According to r2SCAN+rVV10, CrPS₄ (No. 2) (at 300 kelvin) has a single-grain lattice thermal conductivity κl (a axis, 100 nm grain) of 12 W/m·K, an intragranular κ_lat along the b axis (grain size 100 nm) of 0.98 W/m·K and a κL along c in a single 100 nm grain of 1.3 W/m·K.